Simulation summary

Q: What does r²SCAN give for interstitial H near the HfO2/GaN(0001) interface (1.3 Å into a-HfO2 from interface 1, Ga-face GaN(0001)/a-HfO2, bonded to 1 O for q = +1, to 2 Hf for q = -1, EF = VBM of GaN, relative to H2 molecules) (remark: one site in one model; the H stays a proton, with its electrons on the stack's own atoms; not checked against measurements)?
A: The E_form(q = 0) is 1.32 eV.

Task: estimate the GGA-PBEsol result for the band of the antisymmetric Si-N stretch of NH bonded to two Si (one mode per cell) at the reacting site after the step N-H* + MoF6 → N-MoF5* + HF on (0001)-oriented β-Si3N4 with 6.0 NH2 and 6.0 NH surface species per nm² (supercell cross-section 1.5 nm²) (remark: not checked against measurements; other bonds also changed, which the equation doesn't show; the product may have lower forms; less sure, as it couples to atoms that were held).
Answer: out-of-plane IR intensity per cell 1.7 km/mol

Task: estimate the r2SCAN+rVV10 with HSE06 band edges result for interstitial F in Al4Sb3As [P-43m] (an ordered alloy, in the growth that favours it most, with chemical potentials relative to the elements of -5.06 eV for F) (remark: a lower state may be missing; not checked against measurements).
Answer: E_f(q = +1, EF = E_VBM) 1.99 eV, E_f(q = -1, EF = E_VBM) 2.37 eV and formation energy ΔEf with the Fermi level at the center of the bandgap 1.66 eV

Task: estimate the ωB97X-D3(BJ) result for the transition state of the gas-phase protolysis Rh(MeCp)(chd) + HCOOH → Rh(HCOO)(chd) + MeCpH (singlet path; MeCpH: 1-methylcyclopentadiene, chd: 1,3-cyclohexadiene).
Answer: Rh-C distance (breaking bond) 2.29 Å, Rh–C Mayer BO (bond being broken) 0.84, H-O distance (breaking bond) 1.23 Å, H–O Mayer BO (bond being broken) 0.45, length of the developing rhodium–oxygen bond 2.15 Å and Rh–O Mayer bond order (forming bond) 0.32

Q: What does RPBE//r2SCAN+rVV10 give for the removal of one surface atom as SiI3(g) on initially unpassivated, dimerized silicon (100) in the buckled p(2×2) structure, after adsorbing 10.2 iodine atoms per nm² (1.18 nm^2 surface supercell) (remark: not checked against measurements; a rebuilt layer, which a real surface needn't reach; an upper bound)?
A: The energy cost of removal at the easiest site found, with any ligands abstracted from the surface is 0.15 eV.

Task: estimate the RPBE on r2SCAN geometries result for the point defect Sb_Ti in titanium nitride Ti2N [P4_2/mnm] (rich limits from the elemental reference phases or the onset of spontaneous vacancy formation, neglecting secondary compound phases) (remark: not checked against measurements; may not be converged with the cell's size).
Answer: dissolution energy of Sb from bulk Sb (Ti-rich) 4.24 eV and dissolution energy of Sb from bulk Sb (N-rich) 2.46 eV

Task: estimate the r2SCAN+rVV10//rev-vdW-DF2 result for the reaction SiH3Cl* → SiH3* + Cl* on Co/Si-terminated CoSi(100) precovered with 1.3 iPr-amd per nm² (1.56 nm² cell, iPr-amd: N,N'-diisopropylacetamidinate) (remark: the same calculation in rev-vdW-DF2 missed its lab check on clean surfaces' barriers; the barrier may be too high, as the path starts above the reactants' lowest state; the slab's lower magnetic state isn't used; the clean surface's value is doubtful; the clean surface's cell may differ in width).
Answer: transition-state energy relative to that on the clean surface, both referenced to the gas phase 0.02 eV

Q: What does rev-vdW-DF2 give for N2H4* → NH2NH* + H* on Ru(0001) precovered with 5.9 C2H5/nm² (cell cross-section 1.02 nm^2)?
A: The stretched N-H bond length in the TS geometry (bond breaking) is 1.43 Å, the ν_imag of the transition state (magnitude, slab frozen) is 1219 1/cm, the net QTAIM charge on the adsorbate in the transition state is -0.16 e and the ZPE difference between transition state and initial state is -0.25 eV.

Q: What does HSE06 on r2SCAN geometries give for an O atom (bonded to 2 In and 2 Zn; 2.59 Å from the defect) at an O vacancy holding one H (charge +1; as H on metal; the missing O was bonded to 2 In and 2 Zn; nearest metals Zn at 1.9 Å, In at 2.1 Å, In at 2.2 Å, Zn at 2.7 Å and Zn at 3.4 Å) in a-InZnO (In:Zn = 1:2) (remark: such values missed their lab check; a learned potential made the glass; includes a lasting rearrangement of the glass)?
A: The ¹⁷O quadrupole coupling constant (C_Q) is -2.14 MHz.

Task: estimate the HSE result for interstitial H in amorphous In-Mg oxide (In:Mg = 5:1) (145-atom sample no. 3, Fermi level at the conduction band minimum, against ½H2) (remark: a learned potential made the glass; not checked against measurements).
Answer: E_f at the most stable site (q = +1) -1.46 eV and most-stable-site formation energy (charge -1, only hydridic H counted at -1) 1.26 eV

Q: What does PBEsol on r2SCAN geometries give for Zr on Nb's site in amorphous NbN (mean over sites) (remark: not checked against measurements; a learned potential made the glass)?
A: The substitutional formation energy referenced to bulk Zr and bulk Nb is -1.05 eV.

Task: estimate the DD-r2SCAN result for the point defect Sr_Zr in monoclinic ZrO2 (total magnetic moment 0 μB for q = 0 and 1 μB for q = -1, metastable configuration at q = -1) (remark: one charge is never the lowest (negative U)).
Answer: trap level Et − Ev (0/-) 1.90 eV and trap depth Ec − Et (0/-) 4.11 eV

Q: What does LAK on r2SCAN geometries give for an O atom (bonded to 1 Ga and 3 Zn; 3.39 Å from the defect) at interstitial H (charge -1; as a hydroxyl; nearest metals Zn at 2.4 Å, Zn at 2.5 Å, Zn at 2.6 Å, Zn at 2.6 Å and Ga at 3.2 Å) in amorphous Ga-Zn oxide (Ga:Zn = 1:2) (remark: such values missed their lab check; a learned potential made the glass; metals trap two of the electrons, and in HSE06 such forms are almost never as stable as charge +1; includes a lasting rearrangement of the glass; the sign means little, as η is near 1)?
A: The ¹⁷O quadrupole coupling constant (C_Q) is -1.79 MHz.

Task: estimate the B3LYP-D4/C-PCM with 12 explicit outer waters result for the uncharged aqueous species [Al(C10H13N2O8)(H2O)] (octahedral, singlet, ligand bound by 2 amine N and 3 carboxyl O, protonated at carboxyl O; ligand, in any protonation state: ethylenediaminetetraacetate).
Answer: average Al–O bond distance for coordinated carboxy groups 1.878 Å, mean length of the Al–N bonds to the ligand's amine donors 2.115 Å, Al–water bond distance (avg.) 1.842 Å, total number of HBs donated to the outer solvating waters 2 and count of accepted hydrogen bonds from outer-sphere water 6

Task: estimate the r²SCAN result for an O atom (bonded to 3 In; to 4 In without the defect; 3.14 Å from the defect) at an O vacancy (charge 0; the missing O was bonded to 2 In and 1 Ga; nearest metals In at 1.7 Å, In at 1.9 Å, Ga at 2.0 Å, In at 3.6 Å and In at 3.8 Å) in a-InGaO (In:Ga = 2:1) (remark: such values missed their lab check; a learned potential made the glass).
Answer: ¹⁷O quadrupole coupling constant (C_Q) -1.77 MHz and quadrupolar asymmetry 0.85

Q: What does r2SCAN + T-matrix and Boltzmann transport give for interstitial Na in wurtzite GaN [P63mc] (charge +1, no free-carrier scattering, 1e20 defects/cm³, averaged over directions) (remark: this method missed its lab check on dopants that give free carriers; the defect's scattering is probably a little low)?
A: The decrease in the lattice contribution to the thermal conductivity at 300 K is 40 % and the Δ(1/κ) at 300 K is 2.8 m K/kW.